First-principles data

r2SCAN predicts that RbTaO4H2 (Ama2, #40) has a volume of 11.3 Å³/atom.
HSE06 predicts that ScHg2LiO4 (C2/m, #12) has a theoretical least direct gap of 3.83 eV.
HSE06 gives PbZr(PO4)2 (I-4m2) a theoretical band gap of 2.92 eV.
PBEsol predicts that BeThGe (I41md, #109) has a density of 9.09 g/cm³ and a states at Fermi level of 0.07 per eV per atom.